DFT results

tetragonal ZrSiO₄ (P4/nbm, #125), +4.5% shear deformation between [100] and [001]; DFT (r2SCAN); mean distance to the nearest neighbour 1.746 Å; shortest distance from Si to its first shell of neighbours 1.656 Å; longest distance from Si to its first shell of neighbours 1.668 Å
tetragonal VO₂ (P4₂/mnm, #136), constrained to the SnO₂ lattice; PW91; net moment 0.33 μB/atom
TiO2 (Fd-3m); PET-MAD-S 1.6 (machine-learned potential); bulk modulus 89 GPa; vs experiment: TiO2 (phase not stated): bulk modulus = 214 GPa
SrTlNiF6 (P-31c); DFT (r2SCAN); largest spin moment on one atom 1.800 μB